formula; symmetry; case; theory; remark; defect formation enthalpy ΔH_f [eV]
monoclinic CaCoAsO4F; C2/c; neutral point defect V_Ca, pure-element reservoirs, 32-atom supercell; r²SCAN; -; 7.85
rhombohedral Y3Sc4N7; R-3m; neutral point defect Y_i, pure-element reservoirs, 42-atom supercell; rVV10; doubtful: it includes the strain energy of another functional's geometry; 6.69
orthorhombic SrTcO3; Imma; neutral point defect V_O (4-fold site), pure-element reservoirs, 30-atom supercell; vdW-DF-cx; doubtful: it includes the strain energy of another functional's geometry; 4.39
rhombohedral Ta3V2C5; R-3m; neutral point defect v_C (next to 6 V), pure-element reservoirs, 40-atom supercell; HSE06; doubtful: it includes the strain energy of another functional's geometry; -0.78
monoclinic LaZn5Ga7; C2; neutral point defect O_i, pure-element reservoirs, 26-atom supercell; r²SCAN+rVV10; -; -2.27
RhAu2Bi4; C2/m; neutral Au vacancy (next to 6 Bi and 2 Rh), 28-atom cell, from the pure elements; optB88-vdW; doubtful: it includes the strain energy of another functional's geometry; -0.08
Hf3TaS2Se6; P2/m; neutral Hf vacancy (next to 4 S and 2 Se), 36-atom cell, from the pure elements; r²SCAN; doubtful: it includes the strain energy of another functional's geometry; 6.03
cubic MoAl12; Im-3; neutral point defect Al_Mo, 52-site supercell, μ_Mo at the Mo-rich limit; PBEsol; -; 2.21
SnGeSe2; -; neutral point defect V_Sn (site 2 of 2) in a sheet, pure-element reservoirs, 32-atom supercell; MACE-MPA-0 (machine-learned potential); -; 0.83
cubic CaAu7; Fm-3m; neutral point defect V_Au (next to 12 Au), 32-site supercell, μ_Au at the Au-rich limit; HSE06; doubtful: it includes the strain energy of another functional's geometry; 0.87
rhombohedral Zr4NbCN4; R-3m; neutral point defect B_i, pure-element reservoirs, 30-atom supercell; r²SCAN; -; 4.28
tetragonal Ti2Ge; P4/nmm; neutral point defect H_i, 24-site supercell, μ_Ti at the Ti-rich limit; LAK; doubtful: it includes the strain energy of another functional's geometry; -0.53
tetragonal MoCo3Si5; I-4m2; neutral point defect Si_Co (next to 8 Si), pure-element reservoirs, 36-atom supercell; PBEsol; -; 2.54
trigonal Ga3AlPAs3; P3m1; neutral point defect V_Ga (next to 3 As and 1 P), pure-element reservoirs, 32-atom supercell; PBEsol; doubtful; 3.33
triclinic Ga5PAs2Sb2; P1; neutral point defect P_Ga (site 2 of 5), pure-element reservoirs, 30-atom supercell; r²SCAN; -; 2.37
hexagonal Sr2CuZn2Sb3; P63/mmc; neutral point defect Zn_Cu, pure-element reservoirs, 48-atom supercell; r²SCAN+rVV10; -; 0.41